Calculated properties

compound  symmetry  case  functional  result
cubic Y3Pd20P6  Fm-3m  (100)-oriented surface, top layer a half-occupied layer of Pd, then 4 Pd and P  DFT (r2SCAN)  WF 4.43 eV
trigonal BaInAlF6  P3m1  (11-20)-oriented surface, top layer 2 F, then BaInAlF2  DFT (r2SCAN)  surface formation energy 0.35 J/m2